{"formula": "monoclinic Fe5 Pd2 Rh2", "sg": "C2/m, monoclinic", "xc": "HSE06", "calculated electronic band gap [eV]": 0.00}
{"formula": "C6H15Cl3N3Sc", "sg": "P21/m", "xc": "r2SCAN+rVV10", "second-order elastic constant C46 [GPa]": 1.5}
{"formula": "monoclinic Ba3 Mo2 O8", "sg": "C2, monoclinic", "xc": "HSE06", "calculated electronic band gap [eV]": 2.05}
{"formula": "orthorhombic Li1 O6 U2", "sg": "Pnn2, orthorhombic", "xc": "r2SCAN+U", "Li-site Vzz [×10²¹ V/m²]": -0.082, "Li-site field-gradient asymmetry parameter": 0.15, "magnitude of e²qQ/h at the Li site [MHz]": 0.080, "highest zero-field quadrupole resonance frequency of the Li nuclei [MHz]": 0.040}
{"formula": "tetragonal Rh5 Ru1", "sg": "P4/mmm, tetragonal", "xc": "r2SCAN", "volume-normalized absorption cross section of a small nanosphere in water (400–700 nm) [μm²/μm³]": 6.1, "volume-normalized absorption cross section of a small nanosphere in water (700–1350 nm) [μm²/μm³]": 1.4}
{"formula": "monoclinic Co3 Sn1 Te5", "sg": "P2/m, monoclinic", "xc": "r2SCAN", "avg. Bader vol. (Co) [Å^3]": 12.9, "avg. Bader vol. (Sn) [Å^3]": 22.7, "avg. Bader vol. (Te) [Å^3]": 26.5}
{"formula": "orthorhombic Ag1 Al2 Zn3", "sg": "Pmc2_1, orthorhombic", "xc": "r2SCAN", "Ag-site Vzz [×10²¹ V/m²]": 1.99, "Ag-site field-gradient asymmetry parameter": 0.81}
{"formula": "monoclinic Mn1 Nb1 Rh1 Se4", "sg": "Cm, monoclinic", "xc": "r2SCAN", "largest spin magnetic moment in an atom-centered sphere [μ_B]": 4.22}